First-principles data

r2SCAN meta-GGA predicts that lead chlorophosphate in P63/m has a ΔHf of -2.04 eV/atom.

r2SCAN meta-GGA gives AgCr4CuSe8 in F-43m a ΔHf of -0.67 eV/atom.

r2SCAN meta-GGA predicts that O9Ra3Tc2 in R-3m has a ΔHf of -2.29 eV/atom.

r²SCAN+rVV10 predicts that Br3O2Rb4 in C2/c has a ΔHf of -1.61 eV/atom.

r2SCAN meta-GGA predicts that Rh6Sc5Zr in Cmmm has a ΔHf of -1.03 eV/atom.

r2SCAN meta-GGA gives CuGa2Sc2 in P4/mbm a ΔHf of -0.55 eV/atom.

r²SCAN+rVV10 gives CdSb2 in P43212 a ΔHf of -0.02 eV/atom.

r2SCAN meta-GGA predicts that K2EuF5 in Pnma has a ΔHf of -3.52 eV/atom.